First-principles data

Q: What does BLYP give for the (11$\bar{2}$0) face of Ag$_{3}$Al (space group P$\bar{6}$m2, no. 187) (slab thickness = 8.7 Å) (remark: doubtful: it includes the strain energy of another functional's geometry)?
A: The γ$_{surf}$ is 0.45 J/m2.

Task: estimate the hybrid DFT (HSE06) result for the (001) face of CaPtGa$_{2}$ (space group Cmcm, no. 63) (slab thickness = 13.8 Å) (remark: doubtful: it includes the strain energy of another functional's geometry).
Answer: γ$_{surf}$ 1.14 J/m2

Task: estimate the DFT (PBEsol) result for the (100) face of CaMgZn$_{2}$Al (space group I$\bar{4}$m2, no. 119) (slab thickness = 8.4 Å).
Answer: average DOS within approximately ±0.2 eV of the Fermi level 0.599 states/eV per atom

Q: What does rMS-RPBEl give for TiRhZn (space group Cmcm, no. 63) (remark: doubtful: it includes the strain energy of another functional's geometry)?
A: The heat of formation is -0.60 eV/atom.

Task: estimate the DFT (PBEsol) result for the (100) surface of ZrTiO4 (space group P-421m) (4.7 Å film).
Answer: IP 7.73 eV

Q: What does DFT (PBEsol) give for Mg substituting for Cu in FrCu$_{3}$S$_{2}$ (space group P$\bar{3}$m1, no. 164) (1/18 substitution) (remark: doubtful: the moment doesn't fit the electron count, so bands are partly filled on this k-mesh)?
A: The net spin magnetization integrated over the cell is 0.778 μB and the maximum local spin moment is 0.049 μB.

Task: estimate the PET-MAD-S 1.6 (machine-learned potential) result for a neutral V vacancy (12-fold site) in V5Cr (space group P63/mmc) (36-atom cell, V-rich).
Answer: defect formation energy 2.31 eV

Q: What does optB88-vdW give for Sc$_{3}$PdAg$_{2}$ (space group P4/mmm, no. 123)?
A: The average DOS within approximately ±0.4 eV of the Fermi level is 0.936 states/eV per atom.

Q: What does DFT (PBEsol) give for a neutral P vacancy (next to 7 Mg) in CaMg$_{5}$P$_{4}$ (space group P$\bar{3}$m1, no. 164) (40-atom supercell, referenced to the pure elements)?
A: The defect formation energy is 3.10 eV.

Task: estimate the WC result for Sb substituting for Se (next to 4 Cu) in ordered Cu$_{2}$Te$_{0.5}$Se$_{2.5}$ (space group Pmmn, no. 59) (1/20 substitution).
Answer: average DOS within approximately ±0.4 eV of the Fermi level 0.561 states/eV per atom

Q: What does MACE-MPA-0 (machine-learned potential) give for Rh$_{2}$CoAl (space group P3m1, no. 156)?
A: The bulk modulus K is 181 GPa.

Task: estimate the DFT (PBEsol) result for Zn substituting for Ga (site 2 of 2) in Ga3Al5As8 (space group Pmm2) (1 in 6).
Answer: computed largest E$_{g}$ near the Fermi energy 1.141 eV and computed energy gap between occupied and unoccupied states 0.000 eV

Task: estimate the DFT (LDA) result for a neutral Zr vacancy in Zr$_{3}$SnTe$_{8}$ (space group P6$_{3}$mc, no. 186) (24-atom supercell).
Answer: average DOS within approximately ±0.4 eV of the Fermi level 0.396 states/eV per atom

Q: What does DFT (r2SCAN) give for a neutral Cu vacancy in HfPt6Cu (space group P4/mmm) (32-atom cell)?
A: The average DOS within approximately ±0.4 eV of the Fermi level is 0.770 states/eV per atom.

Task: estimate the DFT (r2SCAN) result for the (101) face of Ru$_{2}$ZnAl$_{3}$ (space group P4/mmm, no. 123) (slab thickness = 5.8 Å).
Answer: average DOS within approximately ±0.2 eV of the Fermi level 0.495 states/eV per atom

Task: estimate the hybrid DFT (HSE06) result for the (001) face of perovskite GdVO$_{3}$ (slab thickness = 10.5 Å) (remark: not the ground state; doubtful: it includes the strain energy of another functional's geometry).
Answer: γ$_{surf}$ 1.43 J/m2

Q: What does DFT (PBEsol) give for the (0001) face of TiCo$_{3}$ (space group R$\bar{3}$m, no. 166) (slab thickness = 18.4 Å)?
A: The average DOS within approximately ±0.2 eV of the Fermi level is 1.250 states/eV per atom, the spin polarization near the Fermi level is -48.25 % and the maximum local spin moment is 1.308 μB.

Q: What does r2SCAN+rVV10 give for an In_Mo center (site 2 of 2) in TaMo2ReSe8 (space group Pmm2) (substituted fraction x = 1/4)?
A: The average DOS within approximately ±0.4 eV of the Fermi level is 0.386 states/eV per atom, the spin polarization near the Fermi level is -9.69 %, the net spin magnetization integrated over the cell is 1.163 μB and the maximum local spin moment is 0.656 μB.

Q: What does DFT (PBEsol) give for neutral interstitial Si in Ge$_{10}$SiC (space group Cm, no. 8) (36-atom supercell)?
A: The average DOS within approximately ±0.4 eV of the Fermi level is 0.105 states/eV per atom.

Q: What does DFT (r2SCAN) give for Ge substituting for Si in SrCu$_{2}$SiS$_{4}$ (space group I$\bar{4}$2m, no. 121) (1/4 substitution)?
A: The a-axis lattice constant is 6.222 Å, the lattice parameter c is 8.228 Å, the average of the 4 shortest interatomic distances from the doping site is 2.212 Å and the lattice volume change on a per-atom basis is 0.867 %.

Task: estimate the DFT (r2SCAN) result for the (110) face of Ca$_{2}$RuRhO$_{6}$ (space group C2/m, no. 12) (slab thickness = 8.9 Å) (remark: doubtful: it includes the strain energy of another functional's geometry).
Answer: γ$_{surf}$ 1.62 J/m2

Q: What does OFR2 give for Ga substituting for Sn (site 2 of 2) in CaLaRu$_{2}$Sn$_{2}$ (space group P4mm, no. 99) (1/8 substitution) (remark: doubtful: it includes the strain energy of another functional's geometry)?
A: The substitutional energy is 0.10 eV.

Task: estimate the DFT (LDA) result for Zn substituting for Ga (site 2 of 2) in AgGa2Se4 (space group I-4) (1 in 10).
Answer: average DOS within approximately ±0.4 eV of the Fermi level 0.634 states/eV per atom

Task: estimate the SCAN result for Pb$_{3}$SnSe$_{4}$ (space group P4/mmm, no. 123) (remark: doubtful: it includes the strain energy of another functional's geometry).
Answer: heat of formation -0.54 eV/atom